Computed values

Q: What does PBE give for the La-Rh-Cu-Al compound La5RhCuAl [#38]?
A: The volume is 28 A^3/atom.